Simulation summary

DFT-r2SCAN predicts that the (101̄) surface plane of monoclinic ThTe₂O₆ [#14] has a surface energy of 0.53 J/m².

DFT-r2SCAN gives the (112) surface of Nb2W3 [I4/mmm] a surface energy of 3.32 J/m².

DFT-r2SCAN gives the (150) surface plane of orthorhombic Mo₃N₂ (molybdenum nitride) [#71] a surface energy of 1.92 J/m².

DFT-r2SCAN gives the (31-3) surface of Nb5Mo [C2/m] a surface energy of 2.35 J/m².

DFT-r2SCAN predicts that the (100) surface plane of orthorhombic PbBaGeO₄ [#19] has a surface energy of 0.73 J/m².

r2SCAN+rVV10 predicts that the (111) surface plane of triclinic Hg₃Cd₈FeTe₁₂ (mercury cadmium iron telluride) [#1] (remark: may be polar) has a surface energy of 0.41 J/m².

DFT-r2SCAN predicts that the (311) surface plane of cubic W₃₁In intermetallic [#225] has a surface energy of 3.83 J/m².

DFT-r2SCAN gives the (120) surface plane of orthorhombic Ho₂Al₃ intermetallic [#43] a surface energy of 1.27 J/m².